Simulation summary

1. the gas-phase reaction MnBr2 → MnBr + Br: ωB97M(2)//PBE0-D3(BJ) bond dissociation enthalpy (BDE) at 298 K 378.0 kJ/mol
2. gaseous Al(tBu), name: (tert-butyl)aluminium: ωB97X-D3(BJ) distance from the aluminum centre to a ligand carbon atom 2.007 angstrom
3. regular Si-Si bond near the nitrided SiO₂/Si(001) interface, 1.2 Å into the Si from interface 1, total charge 0, reaction: Si-Si + HCl → Si-Cl + H-Si: r²SCAN+rVV10 (remark: one path at one site in one model; not checked against measurements) E_IS relative to neutral site + HCl(g) -0.37 eV, final-state energy, E_FS, with the bare neutral site and HCl in the gas phase as the energy zero -0.42 eV
4. Si(001)-2×1 with adsorbed H on all spectator sites, band of the antisymmetric deformation of CH3 bonded to Ge (2 modes per cell) at the reacting site after the step SiH3CH3(g) → SiH3* + CH3* (at the two atoms of one dimer (bare Ge and bare Ge)), cell area 2.4 nm²: GGA-PBEsol (remark: not checked against measurements; the product may have lower forms; rough, from few k-points) sum of the two in-plane components of the infrared intensity per cell 0.9 km/mol